Computed values

reaction Ir(CH2CHCHCH2)(Cp)* → Ir(Cp)* + CH2CHCHCH2* on Ir(211) precovered with 7.7 CO per nm², slab cell with a surface area of 1.82 nm² | RPBE//rev-vdW-DF2 (remark: the saddle has no imaginary mode on a rigid slab; the reactant is unbound in this method, so this means little) | Ea from the adsorbed reactant 0.45 eV
reaction Al(N(CH₃)₂)2(Cp)* → Al(N(CH₃)₂)(Cp)* + N(CH₃)₂* on Al-terminated NiAl(100) | RPBE//rev-vdW-DF2 (remark: an adsorbate's ring lies on the surface, and has nearly left its metal) | Ea from the adsorbed reactant 0.75 eV
reaction Rh(EtCp)(CO)2* → Rh(CO)2* + (EtCp)* on Rh(111) precovered with 1.3 (EtCp) per nm², slab cell with a surface area of 1.57 nm² | optB88-vdW//rev-vdW-DF2 (remark: the same calculation in rev-vdW-DF2 missed its lab check on clean surfaces' barriers; only an estimate, as no saddle converged) | Ea from the adsorbed reactant 1.15 eV | TS energy vs. gas-phase reactant -2.42 eV
elementary step MoOCl₃* → MoOCl₂* + Cl* on Cl-covered Mo(110) with 8.0 preadsorbed Cl atoms per nm², slab cell with a surface area of 1.12 nm² | r²SCAN+rVV10//rev-vdW-DF2 (remark: the same calculation in rev-vdW-DF2 missed its lab check on clean surfaces' barriers; the layer rearranges into a higher form than its reference, and a lower one may exist; the barrier may be too high, as the path starts above the reactants' lowest state) | Ea from the adsorbed reactant 0.88 eV
surface reaction HCHO_ads → HCO_ads + H_ads on Ru(0001) with 9.8 × 10¹⁴ cm⁻² of preadsorbed CO, slab cell with a surface area of 1.02 nm² | RPBE//rev-vdW-DF2 | Ea from the adsorbed reactant 0.57 eV | reverse activation barrier from the separately adsorbed products 0.72 eV | ΔETS relative to the clean surface (gas-phase reference for both) 0.92 eV